Calculated properties

Task: estimate the HSE06 on r2SCAN+rVV10 geometries result for Pca2₁ Hf0.5Zr0.5O2 with 6.25% Ti on the cation sites (in-plane cell vectors of the polar phase's (111) plane scaled by -3% biaxial strain, own orientation of lowest energy, one special quasi-random Hf15Zr15Ti2O64 cell) (remark: not checked against measurements).
Answer: relative energy with respect to the ferroelectric Pca2_1 film -1.0 meV per formula unit

Task: estimate the r2SCAN-D4//ωB97X-D3(BJ) result for the gas-phase ligand exchange Ir(acac)(CO)2 + SiH2I2 → IrI(CO)2 + SiH2IOC(CH3)(CHC(CH3)(O)) (acac: acetylacetonate) (remark: not checked against measurements).
Answer: enthalpy change of the reaction at 298 K 66.2 kJ mol⁻¹

Q: What does DD-RSH-CAM give for a F interstitial defect (F_i) in zinc-blende aluminum antimonide (remark: a lower state may be missing; spin-orbit coupling matters here, and is left out; this method missed its lab check)?
A: The (−/+) thermodynamic transition level above the valence band edge is 0.28 eV and the (−/+) thermodynamic transition level below the conduction band edge is 1.51 eV.

Task: estimate the scalar-relativistic r2SCAN result for a single gas-phase pair of neutral Sc and Zn atoms (lab energies for Sc on stationary Zn, classical scattering off the repulsive wall of the lowest electronic state found) (remark: not checked against measurements).
Answer: nuclear stopping cross-section Sn(E) at E = 169 eV 281 eV Å², nuclear stopping cross-section Sn(E) at E = 506 eV 493 eV Å², nuclear stopping cross-section Sn(E) at E = 1688 eV 851 eV Å² and nuclear stopping cross-section Sn(E) at E = 5063 eV 1300 eV Å²

Q: What does harmonic transition-state theory on RPBE//rev-vdW-DF2 give for dissociation of surface-bound cyclo[CH2CH2CH2CH2CH] into cyclo[CH2CH2CH2CHCH]* and H* on TaSi2(10-12) terminated by Si?
A: The log10 kf(200 °C) in s⁻¹ is 1.8, the log10 kf(300 °C) in s⁻¹ is 3.7, the log10 kf(400 °C) in s⁻¹ is 5.1 and the log10 of the reverse rate constant in s⁻¹ at 300 °C, per site at unit coverages is 6.8.

Q: What does HSE06 on r2SCAN geometries give for a Ga atom (bonded to 5 O at 1.89 to 2.14 Å) in a-InGaZnO4 at a low density of 5.53 g/cm³ (no defects, quench #3) (remark: such values missed their lab check; a learned potential made the glass)?
A: The gallium-71 quadrupolar coupling C_Q is 12.2 MHz.

Q: What does r2SCAN on r2SCAN+rVV10 geometries give for a Mo atom (in C5MoO5; bonded to 5 C and O, and to 2 Co of the surface) of reacted Mo(CO)6 (split into C5MoO5 (on Co) and CO (on Co)) on bare Co(0001) (coverage 1.19 per nm²) (remark: other products may be lower)?
A: The net Bader charge of the molybdenum atom in the ground state is 1.31 e, the q_Bader(Mo) with the core hole (hole charge included) is 0.93 e, the Mo atomic spin moment (ground state) is 0.15 μ_B, the local spin moment ms(Mo) with the core hole present is 0.08 μ_B and the core-hole-induced increase in the adsorbate's Bader electron count (overestimates CT) is 0.99.

Task: estimate the r2SCAN+rVV10 result for Al,Ge-codoped m-ZrO2 (P21/c), 12.5% Al and 6.25% Ge per cation site, compensating V_O on 3.12% of O sites (fully relaxed, single Zr26Al4Ge2O62 SQS).
Answer: β 98.8 deg and V/N_cation 34.13 Å^3

Q: What does r2SCAN+rVV10 give for the etch step *PtO + *O → PtO2(g) (the Pt is an adatom, and takes O from the terrace) on O-covered Pt(111) (0.9 O atoms per nm² on the terrace) (in-plane supercell area: 1.07 nm2) (remark: its electronic state is in doubt)?
A: The ΔE_ZPE for the activation barrier is -0.04 eV and the ΔZPE of reaction with the products at infinite separation is -0.03 eV.

Task: estimate the DFT (PBEsol) result for the band of the antisymmetric Mo-F stretch of F bonded to Mo (mixed with the motion of the slab's own bonds; the higher in wavenumber of 2 such; 2 modes per cell) at the reacting site after the step N-MoF5* + NH3 → N-MoF4(NH2)* + HF (earlier: MoF6 binds at N-H and loses F as HF; one surface proton had also moved) on β-Si3N4(0001) surface terminated with 6.0 NH2 and 6.0 NH per nm² (slab model with a cell area of 1.5 nm²) (remark: the product may have lower forms).
Answer: d_avg of the bonds involved in the stretching mode 1.927 angstrom

Q: What does B2GP-PLYP-D3(BJ)//ωB97X-D3(BJ) give for electron-impact ion-pair formation from gas-phase Zr(SiCl3)Cl3 yielding ZrCl3⁺ and SiCl3⁻ (remark: not checked against measurements)?
A: The thermochemical threshold at 0 K is 7.56 eV.

Task: estimate the rev-vdW-DF2 result for the reaction CCHCHCCHC* → CCHCHC* + CHC* on Ru(0001).
Answer: dTS(C–C) of the breaking bond 1.89 angstrom, imaginary frequency of the transition state (magnitude, rigid slab) 305 1/cm, Bader charge on the adsorbate in the transition state (net) -1.49 e and ZPVE correction to the forward barrier height -0.09 eV

Q: What does ωB97X-D3(BJ) give for gaseous TiCl(NMe2)2⁺ (singlet, cation of: chlorobis(dimethylamido)titanium)?
A: The r(Ti-Cl) is 2.182 angstrom, the center-to-ligand d_min(Ti–N) is 1.804 angstrom, the longest center-to-ligand Ti–N distance is 1.816 angstrom, the smallest ∠(Cl–Ti–N) is 116 deg, the maximum bond angle θ(Cl-Ti-N) is 119 deg and the N–Ti–N angle is 115 deg.

Q: What does PBEsol ΔSCF on r2SCAN+rVV10 geometries give for a C atom (bonded to 3 H and Al; one of 2 alike) of intact adsorbed AlHMe2 on OH/H-terminated Si(100)-(2×1) (one of each per dimer, all OH on the same side of the dimer row) (adsorbate coverage of 0.85 per nm²) (remark: not checked against measurements)?
A: The core-level C 1s binding-energy shift (relative to C bonded to 3 H and Al in gaseous AlHMe2) is -2.36 eV.

Q: What does ωB97M-V//ωB97X-D3(BJ) give for the gas-phase dissociation Me2S2 → SMe + SMe (parent molecule: dimethyl disulfide) (remark: not checked against measurements)?
A: The energy required to break the bond at T = 0 K is 2.73 eV.

Task: estimate the r2SCAN+rVV10 result for antipolar orthorhombic (Pbca) HfO2 with Lu on 6.25% of the cation sites and Nb on 6.25% of the cation sites (stress-free, one quasi-random Hf28Lu2Nb2O64 cell).
Answer: effective coordination number (ECN) of Lu 6.9, mean interatomic distance from Lu to its bonded neighbors 2.227 angstrom, effective coordination number (ECN) of Hf 6.8, mean interatomic distance from Hf to its bonded neighbors 2.133 angstrom, effective coordination number (ECN) of Nb 6.7 and mean interatomic distance from Nb to its bonded neighbors 2.052 angstrom

Task: estimate the harmonic transition-state theory on rev-vdW-DF2 result for the reaction SiHN(C(CH3)(NCH3))(CH3)* → SiN(C(CH3)(NCH3))(CH3)* + H* on Co/Si-terminated CoSi(100) (remark: this method missed its lab check on barriers).
Answer: log10 kf(200 °C) in s⁻¹ 10.7, log10 kf(300 °C) in s⁻¹ 11.2, log10 kf(400 °C) in s⁻¹ 11.6 and log10 of the reverse rate constant in s⁻¹ at 300 °C, per site at unit coverages 13.0

Q: What does PBEsol + Boltzmann transport with a constant mean free path give for Ir3ScB4 (P63/m, No. 176) (r2SCAN-relaxed structure) (remark: the same calculation in r2SCAN missed its lab check)?
A: The Hall carrier density at 295 K from the absolute value of the average Hall coefficient is 0.272 ×10²² cm⁻³ and the Hall mobility per nm of mean free path at 295 K is 4.32 cm²/Vs.

Task: estimate the ωB97M-V/SMD//B3LYP-D4 with 12 explicit outer waters result for the aqueous equilibrium [Cu(H2O)4]⁺ + C10H12N2O8⁴⁻ ⇌ [Cu(C10H12N2O8)(H2O)]³⁻ + 3 H2O (ligand, in any protonation state: ethylenediaminetetraacetate) (remark: this method missed its lab check; the method's mean absolute error on like measurements is 1.8 log units).
Answer: log10 of the association constant at 25 °C 17.8 and ΔG°_rxn(25 °C) -101.7 kJ mol⁻¹

Task: estimate the PBEsol + Kubo-Greenwood result for randomly placed Ir vacancies in IrSi (Pnma) (3.0 per 100 lattice sites, or 6% of the Ir sites, atoms at rest, averaged over directions) (remark: not checked against measurements; part may come from the host's own distortion).
Answer: residual electrical resistivity 126 micro-ohm cm and specific residual resistivity of the defects ρ0/c 42 μΩ cm per % of sites

Q: What does hybrid DFT (HSE06) give for V_O defect in the interface region of a-HfO2 on a-InGa3Zn2O8 (z = 2.0 Å into a-HfO2 (z = 0 at interface 2), bonding neighbors: 3 Hf) (remark: one site in one model; a charge may be bound only by the small cell)?
A: The net spin polarization N↑ − N↓ in charge state 0 is 0.00 μ_B and the smallest Hf-Hf interatomic distance across the vacant site (charge state 0) is 3.25 angstrom.

Q: What does DFT (r2SCAN) give for an additional F atom in a-Ti42Si8N50 (single-cell value, site of lowest energy, neighbors Ti (2.08 Å), Ti (2.30 Å), Ti (2.31 Å), Ti (2.52 Å)) (remark: a learned potential made the glass)?
A: The F vib. freq. (lowest of 3, fixed host) is 155 1/cm, the second-highest of the three vibrational frequencies of F in the frozen host is 288 1/cm and the highest of the three F vibrational frequencies with host atoms fixed is 344 1/cm.

Q: What does r2SCAN+rVV10 on rescaled PBEsol geometries give for a foreign Cd atom on the (111) crystal face of nickel (Fm-3m, No. 225) (unreconstructed vicinal (332), close-packed B-type steps (triangular microfacet), terrace width 11.3 Å, one Cd per 7.3 Å of step length, Cd adatom at an hcp terrace site)?
A: The Cd magnetic moment is 0.0 μ_B.

Task: estimate the DFT-LDA result for an anatase TiO2/HfO2 (001) superlattice (cation planes per layer: 2 and 2 alternating, stress: 0, space group: P21/m, axes: ideal anatase cell, a ≤ b) (remark: the same calculation in r2SCAN+rVV10 missed its lab check).
Answer: polar soft-mode frequency ωSM along a 44 1/cm, frequency of the soft mode polarized along b 148 1/cm, c-axis soft-mode frequency 391 1/cm, relative contribution of the soft mode to the lattice dielectric constant along a 0.26, proportion of the ionic dielectric response along b arising from the soft phonon 0.20 and proportion of the ionic dielectric response along c arising from the soft phonon 0.70